Simulation summary

Boltzmann equation in r²SCAN gives Cr4SnS8 [F-43m] a fraction of the phonon thermal conductivity carried by interband tunneling at 300 K (r2SCAN BTE) of 1.20 % and a r2SCAN BTE mode-averaged phonon linewidth normalized by frequency at 300 K of 0.54 %. r²SCAN gives Ta6AgAu [Pm-3] a magnetic moment of 0.09 μB/atom.